Simulation summary

compound; symmetry; case; functional; remark; result
La2Pd4AuSb3; P-4m2, #115; neutral vacancy on the antimony sublattice (VSb) (4-fold site), supercell size: 30 atoms; DFT (r2SCAN); -; density of states within about 0.4 eV of the Fermi level 0.517 states/eV per atom
TiTa2Ru4Al (110) surface; P4/mmm, #123; 8.7 Å slab; DFT (r2SCAN); -; work function 4.61 eV
LaNi2SbN; Cmcm, #63; -; hybrid DFT (HSE06); -; computed band gap 0.00 eV
LiO (lithium peroxide); P-6m2, #187; (11-20) slab, 4.7 Å slab; DFT (r2SCAN); -; electron affinity 2.32 eV
TeBr4 (tellurium tetrabromide); C2/c, #15; neutral vacancy on the bromine sublattice (VBr) (2-fold site), supercell size: 30 atoms, chemical potential limit: Te-rich; rVV10; doubtful: it relaxed to a cell whose proportions differ from the given one's by over 8%; formation energy 1.02 eV
YMoN3; P21/m, #11; -; hybrid DFT (HSE06); -; hole mass (harmonic mean over directions) 0.721 m_e
KMnO4 (potassium permanganate); -; (001)-oriented film, thickness: approx. 11 Å; HISS; -; computed smallest direct gap 3.740 eV
NaAuC2; P4/mmm; -; hybrid DFT (HSE06); -; computed band gap 1.71 eV
Sc3NiGa2Al3; P31m, #157; -; AM05; -; density of states within about 0.4 eV of the Fermi level 0.346 states/eV per atom
Cs2PdI2Br4; I4/mmm; Te substituting for Br, 1 in 16; SevenNet-l3i5 (machine-learned potential); -; substitution energy 1.00 eV
Cs2In2As2O (010) surface; C2/m, #12; 10.8 Å slab; hybrid DFT (HSE06); -; ionization energy 4.11 eV
RhPt8Pd2; C2/m, #12; -; r²SCAN+SOC; -; density of states within about 0.4 eV of the Fermi level 1.422 states/eV per atom
MgNi2Ga; -; (110)-oriented film, t ≈ 8 Å, outermost Ga atoms replaced with Al; DFT (PBEsol); -; "mean distance to the nearest neighbour 2.456 Å; height between the outermost atoms 6.631 Å; distance from a replaced site to the nearest atom of the rest of the film 2.437 Å"
Ti4AlSiN2; P-6m2, #187; neutral vacancy on the aluminum sublattice (VAl), supercell size: 32 atoms; r²SCAN+D3(BJ)-ATM; -; density of states within about 0.4 eV of the Fermi level 0.525 states/eV per atom
Y2ScIn3Se6 (010) surface; C2/m, #12; 18.0 Å slab; DFT (LDA); -; ionization energy 3.99 eV
ScNb2B6; P-31m, #162; -; DFT (PBEsol); -; density of states within about 0.4 eV of the Fermi level 0.219 states/eV per atom
TlCdSb; Pnma; (010) surface, 7.4 Å film; r²SCAN+SOC; -; computed band gap 0.15 eV
La3Ni7Cu2; C2/m, #12; -; SevenNet-0 (machine-learned potential); -; "shear modulus (Hill average) 28.43 GPa; Young's modulus (Hill average) 78.60 GPa; elastic constant C11 148.8 GPa; elastic constant C12 93.36 GPa; elastic constant C13 85.06 GPa; elastic constant C33 180.6 GPa"
RhPd2In6; P-3m1, #164; -; PET-MAD-S 1.6 (machine-learned potential); -; bulk modulus 88 GPa
ordered W0.5Mo0.5O3; Pm, #6; -; r²SCAN+rVV10; -; "lattice constant a 3.833 Å; lattice constant b 3.721 Å; lattice constant c 7.078 Å; density 6.365 g/cm³; mean distance to the nearest neighbour 1.776 Å; β of the conventional cell 103.8 °"
YNbN2 (100) surface; Pnma, #62; 11.2 Å slab; DFT (PBEsol); -; surface energy 2.84 J/m2
YHf5N6; C2/m, #12; neutral vacancy on the nitrogen sublattice (VN) (site 2 of 2), relative to the pure elements, supercell of 36 atoms; PET-OMat-S (machine-learned potential); -; formation energy 3.61 eV
LaNiAs2 (100) surface; P4/nmm, #129; 5.9 Å slab; HSE12; -; work function 3.63 eV
Pd8Sn3Pb; Pm, #6; -; DFT (r2SCAN); doubtful: it includes the strain energy of another functional's geometry; formation energy -0.45 eV/atom